{"compound": "C15H13BrN2", "space_group": "P-1", "method": "r2SCAN+rVV10", "hole eff. mass (18° from [101]) [m₀]": 13, "hole eff. mass (17° from [11−1]) [m₀]": 41}
{"compound": "KLuMo2O8", "space_group": "P-3m1", "method": "r2SCAN", "hole effective mass in the ab plane [m₀]": 6.0, "effective mass of holes in the c direction [m₀]": 16}